PET-OMat-S (machine-learned potential) predicts that rhombohedral Li4CaMgSi2 [R3m, #160] ((0001) in-plane biaxial strain of +2%) (remark: doubtful: it relaxed to a cell whose proportions differ from the given one's by over 8%) has a volume per atom of 19.3 A^3/atom. GGA-PBE predicts that cubic NaOsCa2O6 [Fm-3m, #225] has a net magnetic moment μ of 0.05 μB per atom.